Computed values

1. BiMnO₄ (No. 63): r2SCAN+U electron effective mass 2.30 m_e